Within r2SCAN, Reuss's bound at 300 K, monoclinic Nb₂₅Ba₄O₄₀ in P2/m, No. 10 is found to have a r2SCAN-calculated K_Reuss at 300 K of 175.9 GPa. rhombohedral ordered Hf₀.₅Ti₀.₅N in R3̄m, No. 166 was studied in r2SCAN+rVV10, Reuss's bound at 300 K, where its r2SCAN-calculated K_Reuss at 300 K equals 268.8 GPa. La2YO3 in P-3m1 was studied in r2SCAN+rVV10, Reuss's bound at 300 K, where its r2SCAN-calculated K_Reuss at 300 K equals 132.5 GPa. orthorhombic IrHfGe in Pnma, No. 62 was studied in r2SCAN, Reuss's bound at 300 K, where its r2SCAN-calculated K_Reuss at 300 K equals 202.3 GPa. trigonal InSiS₃ in P3̄1m, No. 162 was studied in r2SCAN+rVV10, Reuss's bound at 300 K, where its r2SCAN-calculated K_Reuss at 300 K equals 23.6 GPa. Within r2SCAN, Reuss's bound at 300 K, rhombohedral In₂Ti₂N in R3̄m, No. 166 is found to have a r2SCAN-calculated K_Reuss at 300 K of 108.5 GPa.